DFT results

Hg3SSeTe [P3m1] by Stillinger-Weber (force field) => atomic volume 28.7 A^3/atom
triclinic HfSnSe₂S₂ [P1] by MACE-MPA-0 (machine-learned potential) => arithmetic mean of the Voigt and Reuss shear moduli 18.22 GPa, VRH-averaged elastic modulus E 48.65 GPa, maximum phonon frequency at Γ (simulation cell) 305.1 cm-1, ΔE_mix vs. Pc HfSnS₄ and Pc HfSnSe₄ 0.751 meV/atom, Poisson's ratio (Hill) 0.335, polycrystalline longitudinal sound velocity 3.390 km/s